Calculated properties

Q: What does DFT-r2SCAN give for NbS2 (R-3m) (wavelength: 633, thickness: 10)?
A: The smallest principal plasma frequency ħω_p is 1.51 eV, the ratio of the second-largest to the largest principal plasma energy is 1, the reflectance R at λ = 633 nm is 48 %, the −ε1/ε2 at 633 nm is 0.20, the L* value is 66 and the a* value is 10.

Q: What does r2SCAN+rVV10 give for Pt3Te8 (R-3)?
A: The smallest principal plasma frequency ħω_p is 3.59 eV and the ratio of the second-largest to the largest principal plasma energy is 0.77.

Task: estimate the DFT-r2SCAN result for trigonal Tb₂PBr₂ (#164).
Answer: smallest principal plasma frequency ħω_p 0.39 eV, ratio of the second-largest to the largest principal plasma energy 1, solar absorptance αs (flat surface) 61 %, luminous transmittance in daylight (200 nm film) 42 %, −ε1/ε2 at 555 nm 0.00 and reflectance R at λ = 555 nm 16 %

Q: What does r2SCAN+rVV10 give for orthorhombic Ge₃Te₂S₆ (#66)?
A: The smallest principal plasma frequency ħω_p is 0.01 eV, the ratio of the second-largest to the largest principal plasma energy is 0.84, the solar absorptance αs (flat surface) is 61 %, the luminous transmittance in daylight (200 nm film) is 6 %, the −ε1/ε2 at 555 nm is 0.00 and the reflectance R at λ = 555 nm is 17 %.

Task: estimate the DFT-r2SCAN result for cubic strontium lanthanum cobalt hydride (Sr₃LaCo₂H₁₂) (#224) (wavelength: 555, thickness: 200).
Answer: smallest principal plasma frequency ħω_p 1.23 eV, ratio of the second-largest to the largest principal plasma energy 1, reflectance R at λ = 555 nm 17 %, −ε1/ε2 at 555 nm 0.00, L* value 48 and a* value 5

Task: estimate the DFT-r2SCAN result for rhombohedral manganese scandium zirconium nitride (MnSc₄Zr₃N₈) (#166) (wavelength: 633, thickness: 10).
Answer: smallest principal plasma frequency ħω_p 3.98 eV, ratio of the second-largest to the largest principal plasma energy 1, spectral width of the transparent region above the lowest plasmon frequency 0.00 eV, reflectance R at λ = 633 nm 8 %, −ε1/ε2 at 633 nm 0.00 and L* value 44

Q: What does DFT-r2SCAN give for rhombohedral hafnium nitride (Hf₁₉N₁₈) (#148) (wavelength: 633, thickness: 10)?
A: The smallest principal plasma frequency ħω_p is 4.23 eV, the ratio of the second-largest to the largest principal plasma energy is 1, the reflectance R at λ = 633 nm is 83 %, the −ε1/ε2 at 633 nm is 2.04, the L* value is 92 and the a* value is -2.

Task: estimate the DFT-r2SCAN result for trigonal barium calcium phosphide (Ba₅CaP₃) (#157).
Answer: smallest principal plasma frequency ħω_p 0.96 eV, ratio of the second-largest to the largest principal plasma energy 1, solar absorptance αs (flat surface) 75 %, luminous transmittance in daylight (200 nm film) 1 %, −ε1/ε2 at 555 nm 0.00 and reflectance R at λ = 555 nm 24 %